HSE06+D3(BJ) run on Ta2W2O11 (#166), substitutional Hf on the Ta site, sublattice concentration 1/4 finished: calculated widest gap in the density of states around E_F = 3.837 eV, calculated energy of the lowest unoccupied state relative to the highest occupied state = 0.000 eV, total magnetic moment per cell = 1 μ_B, largest local spin magnetic moment μ_spin = 0.319 μ_B
PBEsol+SOC run on Mn2Co4Ga2C(101) (#139), thickness t = 4.2 Å finished: E_surf = 2.20 J/m²
r²SCAN run on Na3LiWO5 (#2) finished: atomic volume = 11.3 Å^3/atom
LDA run on CaSc4Zn5(101) (#123), thickness t = 9.9 Å finished: calculated E_gap = 0.00 eV
HSE run on CsMnInCl6(11-20) (#149), thickness t = 9.8 Å finished: largest local spin magnetic moment μ_spin = 4.620 μ_B
r²SCAN run on HfTiZr2Ni2Si6 (#8) finished: average distance from Ti to its 10 nearest neighbors = 2.627 Å, average distance from Hf to its 10 nearest neighbors = 2.664 Å
LDA run on ZrTi5Fe4Cu2 (#139) finished: calculated E_gap = 0.00 eV
HSE12 run on RhPoBr (#12), two-dimensional crystal, 3 monolayers finished: CBM depth below vacuum = 3.83 eV
HSE run on Sc3CoCu2(010) (#65), thickness t = 13.4 Å (remark: doubtful: it includes the strain energy of another functional's geometry) finished: E_surf = 1.26 J/m²
r²SCAN run on Cd8SSe7 (#156), substitutional In on the Cd site (site 7 of 8), sublattice concentration 1/24 finished: energy of substitution = 0.92 eV
N12-SX run on BaMgSnAs2 (#36) finished: calculated E_gap = 0.00 eV
vdW-DF2 run on FeCo2Ni2(11-20) (#160), thickness t = 7.4 Å finished: magnetization M = 1.45 μB/atom
HSE run on NaLiTe (Pnma), (010) surface, 9.1 Å film finished: calculated smallest valence-to-conduction band gap at the same k-point = 2.846 eV
LDA run on Co2Ni2Cu (P-3m1), (10-10) surface, 8.5 Å film (remark: doubtful: it includes the strain energy of another functional's geometry) finished: E_surf = 3.53 J/m²
HSE run on MgCdSSe (#8) finished: a = 13.86 Å, b-axis lattice constant = 4.185 Å, c-axis length = 11.80 Å
r²SCAN run on IrSnSe (P21/c) finished: a = 6.439 Å, b-axis lattice constant = 6.377 Å, c-axis length = 6.473 Å, density = 10.59 g/cm3, average nearest-neighbour interatomic distance = 2.524 Å, lattice angle β of the conventional cell = 113.1 degrees